- FeAgCu2 [I-4m2]: DFT-PBEsol lowest optical phonon at the zone centre (negative if imaginary) 142.5 cm⁻¹
- SrTa2O6 (strontium metatantalate) [P-31m], +2.4% biaxial strain in (10-10), no Poisson relaxation: DFT-HSE06 (remark: doubtful) mean electron mass 1.54 electron masses